PET-OMAD-S (machine-learned potential) gives Ga2MgTe4 (space group R-3m, rhombohedral) (remark: doubtful: it includes the strain energy of another functional's geometry) a ΔHf of -0.42 eV/atom.
HSE06 predicts that Ni8Sb (space group I4/mmm, tetragonal) (remark: doubtful: it includes the strain energy of another functional's geometry) has a ΔHf of -0.08 eV/atom.
r²SCAN+SOC predicts that WNb6CN6 (space group P3m1, trigonal) has a ΔHf of -1.14 eV/atom.
LDA gives Hf4KCs3Te8 (space group R3m, rhombohedral) (remark: doubtful: it includes the strain energy of another functional's geometry) a ΔHf of -0.89 eV/atom.
SevenNet-l3i5 (machine-learned potential) gives As4Se3O4 (space group Amm2, orthorhombic) (remark: doubtful: it relaxed to a cell whose proportions differ from the given one's by over 8%) a ΔHf of -0.48 eV/atom.
r²SCAN+SOC predicts that Hf4AuGaN2 (space group P-6m2) (remark: doubtful: it includes the strain energy of another functional's geometry) has a ΔHf of -1.21 eV/atom.
HSE06 gives Bi2In6Ti15As (space group Fmmm, orthorhombic) (remark: doubtful: it includes the strain energy of another functional's geometry) a ΔHf of -0.26 eV/atom.
r²SCAN+SOC gives Au6PdBa2Si (space group R-3m, rhombohedral) (remark: doubtful: it includes the strain energy of another functional's geometry) a ΔHf of -0.58 eV/atom.
WC gives ScMgS2 (space group R-3m, rhombohedral) (remark: doubtful: it includes the strain energy of another functional's geometry) a ΔHf of -1.75 eV/atom.
WC predicts that β′-molybdic anhydride (space group P21/c, monoclinic) (remark: doubtful: it includes the strain energy of another functional's geometry) has a ΔHf of -2.00 eV/atom. As measured, MoO3 (orthorhombic, Pnma) has a formation enthalpy of -745 kJ/mol (298 K).
MACE-MPA-0 (machine-learned potential) gives Hg4Au3AgS4 (space group P-1, triclinic) a ΔHf of -0.11 eV/atom.
rVV10 gives a 2D sheet of SnTiHfS6 (space group Cm, monoclinic) (1 monolayer) a ΔHf of -1.08 eV/atom.